Calculated properties

With r2SCAN+rVV10, we obtain for a top Al atom (originally bonded to 5 F) carrying 2 tfac (the surface has 2 F fewer; tfac = trifluoroacetylacetonate) on α-AlF3(01-12) at its fivefold-coordinated site (lateral cell area of 1.92 nm²) (remark: a state may be metastable) a q_Bader(Al) of 2.66 e, a combined Bader charge of the ligands of -1.71 e, a Δz of the Al atom (positive outward) of 0.32 Å, a smallest bond length linking the aluminum atom to the surface of 1.77 Å and a number of remaining Al–surface bonds of 4.